{"formula": "lanthanum manganese nitride (La3MnN5)", "sg": "I4/mcm", "xc": "r2SCAN", "largest site-resolved magnetic moment [Bohr magnetons]": 0.83, "magnetization [T]": 0.09, "magnitude of the spin polarisation of the Fermi-level density of states [%]": 100, "energy by which FM order is favored over the best competing order [meV per magnetic atom]": 25}
{"formula": "titanium manganese oxide (Ti17MnO3)", "sg": "R3m", "xc": "r2SCAN", "largest site-resolved magnetic moment [Bohr magnetons]": 3.83, "magnetization [T]": 0.00, "magnitude of the spin polarisation of the Fermi-level density of states [%]": 0.00, "energy by which FM order is favored over the best competing order [meV per magnetic atom]": -38}
{"formula": "cobalt niobium molybdenum sulfide (Co2NbMoS6)", "sg": "P-3m1", "xc": "r²SCAN+rVV10", "remark": "the magnetic order is undecided", "largest site-resolved magnetic moment [Bohr magnetons]": 2.16, "magnetization [T]": 0.00, "magnitude of the spin polarisation of the Fermi-level density of states [%]": 4, "energy by which FM order is favored over the best competing order [meV per magnetic atom]": -26}
{"formula": "strontium manganese sulfide (Sr2MnS3)", "sg": "Pmn21", "xc": "r2SCAN", "largest site-resolved magnetic moment [Bohr magnetons]": 4.17, "magnetization [T]": 0.00, "energy by which FM order is favored over the best competing order [meV per magnetic atom]": -141.1}
{"formula": "cobalt germanide (Co4Ge5)", "sg": "Pnma", "xc": "r2SCAN", "largest site-resolved magnetic moment [Bohr magnetons]": 0.97, "magnetization [T]": 0.00, "magnitude of the spin polarisation of the Fermi-level density of states [%]": 0.00, "energy by which FM order is favored over the best competing order [meV per magnetic atom]": -7}
{"formula": "vanadium nickel silicide (VNi5Si3)", "sg": "Pnma", "xc": "r2SCAN", "largest site-resolved magnetic moment [Bohr magnetons]": 1.58, "magnetization [T]": 0.00, "magnitude of the spin polarisation of the Fermi-level density of states [%]": 0.00, "energy by which FM order is favored over the best competing order [meV per magnetic atom]": -12}
{"formula": "iron vanadium sulfide (FeVS3)", "sg": "R3c", "xc": "r2SCAN", "largest site-resolved magnetic moment [Bohr magnetons]": 3.48, "magnetization [T]": 0.00, "magnitude of the spin polarisation of the Fermi-level density of states [%]": 0.00, "energy by which FM order is favored over the best competing order [meV per magnetic atom]": -103}
{"formula": "BeLi5Mn2N3S", "sg": "Pc", "xc": "r2SCAN", "largest site-resolved magnetic moment [Bohr magnetons]": 3.49, "magnetization [T]": 0.00}
{"formula": "MnCoAl intermetallic", "sg": "P-3m1", "xc": "r2SCAN", "largest site-resolved magnetic moment [Bohr magnetons]": 3.35, "magnetization [T]": 0.32, "magnitude of the spin polarisation of the Fermi-level density of states [%]": 83, "energy by which FM order is favored over the best competing order [meV per magnetic atom]": -34.8}
{"formula": "titanium niobium chromium germanide (Ti2NbCr3Ge3)", "sg": "Amm2", "xc": "r2SCAN", "largest site-resolved magnetic moment [Bohr magnetons]": 2.51, "magnetization [T]": 0.47, "magnitude of the spin polarisation of the Fermi-level density of states [%]": 43, "energy by which FM order is favored over the best competing order [meV per magnetic atom]": 156}
{"formula": "CrOs2Rh2 intermetallic", "sg": "R-3m", "xc": "r2SCAN", "largest site-resolved magnetic moment [Bohr magnetons]": 2.86, "magnetization [T]": 0.00, "magnitude of the spin polarisation of the Fermi-level density of states [%]": 0.00, "energy by which FM order is favored over the best competing order [meV per magnetic atom]": -378}
{"formula": "Ta3Fe2Si", "sg": "C2/m", "xc": "r2SCAN", "largest site-resolved magnetic moment [Bohr magnetons]": 2.42, "magnetization [T]": 0.00, "magnitude of the spin polarisation of the Fermi-level density of states [%]": 0.00, "energy by which FM order is favored over the best competing order [meV per magnetic atom]": -28}
{"formula": "TaWCo4B2", "sg": "Amm2", "xc": "r2SCAN", "largest site-resolved magnetic moment [Bohr magnetons]": 1.06, "magnetization [T]": 0.00, "magnitude of the spin polarisation of the Fermi-level density of states [%]": 0.00, "energy by which FM order is favored over the best competing order [meV per magnetic atom]": -38}
{"formula": "BCr2InS6", "sg": "P-1", "xc": "r²SCAN+rVV10", "largest site-resolved magnetic moment [Bohr magnetons]": 2.72, "magnetization [T]": 0.00, "energy by which FM order is favored over the best competing order [meV per magnetic atom]": -3}
{"formula": "oP10-B4Fe", "xc": "r2SCAN", "remark": "the magnetic order is undecided", "largest site-resolved magnetic moment [Bohr magnetons]": 0.14, "magnetization [T]": 0.06, "magnitude of the spin polarisation of the Fermi-level density of states [%]": 58, "energy by which FM order is favored over the best competing order [meV per magnetic atom]": 2}
{"formula": "BiV3O6", "sg": "P63/mcm", "xc": "r²SCAN+U+rVV10", "largest site-resolved magnetic moment [Bohr magnetons]": 0.92, "magnetization [T]": 0.00}
{"formula": "GeMn2Se6Ta", "sg": "Pm", "xc": "r²SCAN+rVV10", "remark": "the magnetic order is undecided", "largest site-resolved magnetic moment [Bohr magnetons]": 4.34, "magnetization [T]": 0.06, "magnitude of the spin polarisation of the Fermi-level density of states [%]": 26, "energy by which FM order is favored over the best competing order [meV per magnetic atom]": -59}
{"formula": "bismuth copper cobalt oxide (Bi2CuCoO6)", "sg": "P-1", "xc": "r²SCAN+U+rVV10", "remark": "the magnetic order is undecided", "largest site-resolved magnetic moment [Bohr magnetons]": 2.54, "magnetization [T]": 0.00, "energy by which FM order is favored over the best competing order [meV per magnetic atom]": -60}
{"formula": "nickel palladium fluoride (NiPd2F6)", "sg": "Pbca", "xc": "r²SCAN+U", "largest site-resolved magnetic moment [Bohr magnetons]": 1.73, "magnetization [T]": 0.00, "energy by which FM order is favored over the best competing order [meV per magnetic atom]": -56}
{"formula": "CCrGeMn2", "sg": "Cmcm", "xc": "r2SCAN", "largest site-resolved magnetic moment [Bohr magnetons]": 2.64, "magnetization [T]": 0.00, "magnitude of the spin polarisation of the Fermi-level density of states [%]": 0.00, "energy by which FM order is favored over the best competing order [meV per magnetic atom]": -19}
{"formula": "yttrium cobalt titanium nitride (Y2CoTi2N5)", "sg": "Cmcm", "xc": "r2SCAN", "largest site-resolved magnetic moment [Bohr magnetons]": 1.58, "magnetization [T]": 0.00, "magnitude of the spin polarisation of the Fermi-level density of states [%]": 0.00, "energy by which FM order is favored over the best competing order [meV per magnetic atom]": -15}
{"formula": "bismuth iridium oxide (Bi2IrO7)", "sg": "C2/c", "xc": "r²SCAN+rVV10", "largest site-resolved magnetic moment [Bohr magnetons]": 0.32, "magnetization [T]": 0.00, "magnitude of the spin polarisation of the Fermi-level density of states [%]": 0.00, "energy by which FM order is favored over the best competing order [meV per magnetic atom]": -23}
{"formula": "La2CoTiS5", "sg": "Pnma", "xc": "r²SCAN+rVV10", "largest site-resolved magnetic moment [Bohr magnetons]": 1.76, "magnetization [T]": 0.00}
{"formula": "Fe4Ir intermetallic", "sg": "I4/mmm", "xc": "r2SCAN", "largest site-resolved magnetic moment [Bohr magnetons]": 3.10, "magnetization [T]": 2.27, "magnitude of the spin polarisation of the Fermi-level density of states [%]": 31, "energy by which FM order is favored over the best competing order [meV per magnetic atom]": 42}
{"formula": "La2PdIrO6", "sg": "P21/c", "xc": "r2SCAN", "largest site-resolved magnetic moment [Bohr magnetons]": 0.52, "magnetization [T]": 0.00, "energy by which FM order is favored over the best competing order [meV per magnetic atom]": -4}
{"formula": "Y2Co3 intermetallic", "sg": "Cmce", "xc": "r2SCAN", "largest site-resolved magnetic moment [Bohr magnetons]": 1.74, "magnetization [T]": 0.00, "magnitude of the spin polarisation of the Fermi-level density of states [%]": 0.00, "energy by which FM order is favored over the best competing order [meV per magnetic atom]": -10.4}
{"formula": "Ti7Ge", "sg": "Pma2", "xc": "r2SCAN", "remark": "the magnetic order is undecided", "largest site-resolved magnetic moment [Bohr magnetons]": 0.43, "magnetization [T]": 0.01, "magnitude of the spin polarisation of the Fermi-level density of states [%]": 6, "energy by which FM order is favored over the best competing order [meV per magnetic atom]": -1}
{"formula": "iron niobium telluride (FeNbTe)", "sg": "F-43m", "xc": "r²SCAN+rVV10", "largest site-resolved magnetic moment [Bohr magnetons]": 0.66, "magnetization [T]": 0.20, "magnitude of the spin polarisation of the Fermi-level density of states [%]": 71, "energy by which FM order is favored over the best competing order [meV per magnetic atom]": 27}
{"formula": "C11Co2NiTi9V2", "sg": "P4/mmm", "xc": "r2SCAN", "remark": "the magnetic order is undecided", "largest site-resolved magnetic moment [Bohr magnetons]": 1.70, "magnetization [T]": 0.20, "magnitude of the spin polarisation of the Fermi-level density of states [%]": 5, "energy by which FM order is favored over the best competing order [meV per magnetic atom]": -0.2}
{"formula": "copper gallium tantalum selenide (Cu2Ga2TaSe5)", "sg": "P1", "xc": "r²SCAN+rVV10", "largest site-resolved magnetic moment [Bohr magnetons]": 0.06, "magnetization [T]": 0.01, "magnitude of the spin polarisation of the Fermi-level density of states [%]": 1}
{"formula": "lanthanum ruthenium fluoride (LaRuF7)", "sg": "P21", "xc": "r²SCAN+rVV10", "largest site-resolved magnetic moment [Bohr magnetons]": 1.15, "magnetization [T]": 0.00, "energy by which FM order is favored over the best competing order [meV per magnetic atom]": -2}
{"formula": "GeO6RuSi", "sg": "P-31m", "xc": "r2SCAN", "remark": "the magnetic order is undecided", "largest site-resolved magnetic moment [Bohr magnetons]": 0.70, "magnetization [T]": 0.00}